First-principles data

rigid-ion Morse (force field) run on GeO₄Si (P2₁/c) finished: relative energy vs. Pmn21 ordering = -0.154 meV atom⁻¹
hybrid DFT (HSE06) run on GeS₂Sn (P1) (remark: doubtful: it includes the strain energy of another functional's geometry) finished: relative energy vs. Pmn21 ordering = -4.678 meV atom⁻¹